First-principles data

Formula  Space group  Case  Functional  Electron work function [eV]
Sc3GeS2  -  (001) film, about 11 Å thick ({110} on the underlying cubic axes), with Ga for the outermost Sc  TM  4.89
Ti<sub>5</sub>Se<sub>4</sub> (101)  No. 87  film 9.7 angstroms in thickness  DFT-r2SCAN  3.49